Simulation summary

Task: estimate the PBEsol result for Zn2TiSnO6 (#146) (remark: doubtful).
Answer: directionally averaged hole effective mass (harmonic mean) 2.722 m_0